Calculated properties

| Formula | Space group | Case | Method | Remark | Magnetic moment [μB/atom] |
|---|---|---|---|---|---|
| Ca4Hf3RuO12 | P4/mmm | - | BEEF-vdW | - | 0.10 |
| Fe5Si | P-3m1 | (0001)-plane biaxial strain: +1%, cell clamped out of plane | LDA | - | 1.48 |
| CaCrBr6 | R-3 | - | PBEsol | - | 0.25 |
| MnIr2Sn4 | R-3m | - | vdW-DF-cx | not the ground state | 0.48 |
| LaFe | Cmcm | on the lattice of LaPd | r²SCAN | - | 0.94 |
| CaCrRh2 | P4/mmm | - | PBEsol+SOC | - | 0.52 |
| HfMnCoRh | F-43m | +1% axial strain in the [001] direction | PBEsol+SOC | - | 1.24 |
| EuCo4Sb3 | P4/mmm | - | PBEsol+U | - | 0.90 |
| BaMnSb2O8 | C2/m | magnetic ordering: UUD | LDA | - | 0.08 |
| TiZrVTe6 | Cm | - | rVV10 | - | 0.18 |
| Ti2TaV3C4 | P-3m1 | 16 GPa | HISS | doubtful: the cell isn't fully relaxed | 0.29 |
| EuMg5 | C2/m | - | HSE12s | - | 1.23 |